Simulation summary

When tetragonal HgCdSe2 (No. 115) is calculated with HSE06 (remark: doubtful: it includes the strain energy of another functional's geometry), the energy relative to the composition-weighted average of HgSe and CdSe in their F-43m forms is 7.056 meV/atom.